| crystal | space group | system | method | remark | result |
|---|---|---|---|---|---|
| monoclinic Al<sub>7</sub>BN<sub>8</sub> | Cm | Gd<sub>B</sub>, ordered phase of the alloy | r2SCAN meta-GGA | this charge state isn't settled | closest gadolinium–nitrogen distance, charge state -2 2.20 angstrom; Gd displacement from the ideal lattice site, charge state -2 0.14 angstrom |
| monoclinic ordered Ga<sub>0.125</sub>Al<sub>0.875</sub>N | Cm | Gd<sub>Ga</sub>, ordered phase of the alloy | r2SCAN meta-GGA | - | closest gadolinium–nitrogen distance, charge state +1 2.16 angstrom; Gd displacement from the ideal lattice site, charge state +1 0.17 angstrom; closest gadolinium–nitrogen distance, charge state 0 2.19 angstrom; Gd displacement from the ideal lattice site, charge state 0 0.04 angstrom |